Simulation summary

We ran HISS on V_Si near the interface of SiO₂ on the 4H polytype of SiC, (11-20) face (0.7 Å into the 4H-SiC from interface 1, at a site bonded to 3 C + 1 O) (remark: one site in one model; shallow levels aren't counted; the defect moves or rebonds away from this site; includes a wider rearrangement of the stack; its rebonding leaves an atom further out short of a bond) and found that its stable charge state in the p-type limit (EF at the top of the 4H-SiC valence band) is 2 e and its defect charge state with the Fermi level at the conduction band edge of 4H-SiC is -3 e.